Calculated properties

Crystal & Symmetry & System & Method & Remark & Result \\
\hline
monoclinic ordered In0.6Al0.4Sb & Cm, No. 8 & point defect V_{Sb}^× (site 2 of 5), supercell of 30 atoms & HSE06 & - & calculated gap between filled and empty levels 0.000 eV \\
trigonal S8TiVZr2 & P-3m1, No. 164 & - & r2SCANh & doubtful & calculated gap between filled and empty levels 0.189 eV \\
orthorhombic Al2As4BGa & Pmm2, No. 25 & point defect Ge_{Ga}, 1 in every 4 substituted & LDA & - & calculated gap between filled and empty levels 0.000 eV \\
monoclinic CsCu2Sc3Te6 & C2/m, No. 12 & point defect Sc_{Te}^× (next to 3 Cu and 2 Sc), supercell of 36 atoms & HSE06 & doubtful: the moment doesn't fit the electron count, so bands are partly filled on this k-mesh & calculated gap between filled and empty levels 0.000 eV; net spin moment of the cell 2.502 μB; largest spin moment on one atom 0.883 μB \\
Rb2KAs & P63/mmc & Si substituting for As, 1 in 8 & r2SCAN & - & calculated gap between filled and empty levels 0.000 eV \\
Ba2MnWO6 & I4/mmm & Ta substituting for W, 1 in 4 & r2SCAN & not the ground state & calculated gap between filled and empty levels 0.000 eV \\
Ruddlesden-Popper Ba2O4Sn & - & point defect Si_{O} (next to 1 Sn), 1 in every 20 substituted & PBEsol & - & calculated gap between filled and empty levels 0.789 eV \\
monoclinic MgO10P2V2 & C2/m, No. 12 & point defect Al_{V}, 1 in every 6 substituted & HSE06 & - & calculated gap between filled and empty levels 2.539 eV; net spin moment of the cell 4 μB; largest spin moment on one atom 0.793 μB \\